Calculations on Cs$_3$HF$_2$ [P$\bar{3}$m1] with TPSSh yield a computed band gap of 4.4 eV.